Crystal & Symmetry & Case & expt. & Method & Result \\
\hline
LiC & Immm & under biaxial strain of -2.25% in the (100) plane & - & GW (G₀W₀@PBEsol) & theoretical VBM–CBM gap 5.4 eV \\
trigonal tellurium & P3121 & - & bulk modulus = 23.3 GPa (298 K) & PBE+D3 & bulk modulus K 31 GPa \\